{"compound": "ReW3S8", "space_group": "Pmm2", "system": "S-site Cl (site 4 of 4), 12.5% Cl doping", "method": "DFT (LDA)", "density of states within about 0.4 eV of the Fermi level [states/eV per atom]": 0.190}
{"compound": "(100) InPt2As surface", "space_group": "Pmn2_1", "system": "t_film = 3.7 Å", "method": "r²SCAN+rVV10", "density of states within about 0.2 eV of the Fermi level [states/eV per atom]": 0.585}